r2SCAN+rVV10 gives InTe5 in Cm a bandwidth of hyperbolic dispersion of 0.00 eV and a ⟨ε_2^inter⟩ (800–2500 nm) of 54.
r2SCAN meta-GGA predicts that PdIn2Sn2 in I41/amd has a bandwidth of hyperbolic dispersion of 0.00 eV and a ⟨ε_2^inter⟩ (800–2500 nm) of 61.
r2SCAN meta-GGA gives PdAu2Al2 in Cmc21 a bandwidth of hyperbolic dispersion of 0.00 eV and a ⟨ε_2^inter⟩ (800–2500 nm) of 35.
r2SCAN meta-GGA predicts that LaAu2In3 in C2/m has a bandwidth of hyperbolic dispersion of 0.00 eV and a ⟨ε_2^inter⟩ (800–2500 nm) of 52.
r2SCAN meta-GGA gives Y2Cu3AgGe4 in P-4m2 a bandwidth of hyperbolic dispersion of 0.00 eV and a ⟨ε_2^inter⟩ (800–2500 nm) of 32.
r2SCAN meta-GGA predicts that Mg4InSn5 in P4/mmm has a bandwidth of hyperbolic dispersion of 0.00 eV and a ⟨ε_2^inter⟩ (800–2500 nm) of 51.
r2SCAN meta-GGA predicts that Ca4Ni3Cu in Pmm2 has a bandwidth of hyperbolic dispersion of 0.00 eV and a ⟨ε_2^inter⟩ (800–2500 nm) of 28.
r2SCAN meta-GGA gives Sc4PdAl3 in P4/mmm a bandwidth of hyperbolic dispersion of 0.00 eV and a ⟨ε_2^inter⟩ (800–2500 nm) of 30.
r2SCAN meta-GGA gives CaAu2 in Imma a bandwidth of hyperbolic dispersion of 0.00 eV and a ⟨ε_2^inter⟩ (800–2500 nm) of 16.
r2SCAN meta-GGA gives YNi3Ga2 in P6/mmm a bandwidth of hyperbolic dispersion of 0.00 eV and a ⟨ε_2^inter⟩ (800–2500 nm) of 39.
r2SCAN meta-GGA predicts that Mg3Ni4In in P4/mmm has a bandwidth of hyperbolic dispersion of 0.00 eV and a ⟨ε_2^inter⟩ (800–2500 nm) of 21.
r2SCAN meta-GGA predicts that Ca6In5Bi in Cmmm has a bandwidth of hyperbolic dispersion of 0.00 eV and a ⟨ε_2^inter⟩ (800–2500 nm) of 43.